First-principles data

V2ZnSe4 (C2/m), +0.5% biaxial strain in the (001) plane | DFT-r2SCAN | d_max from Se to its first coordination shell: 2.776 Å | strain perpendicular to the (001) plane: -0.341 %
Hg4Cd2Se3S3 (P1), +1% biaxial strain in the (010) plane | DFT-r2SCAN | d_max from Se to its first coordination shell: 2.695 Å | strain perpendicular to the (010) plane: -1.063 %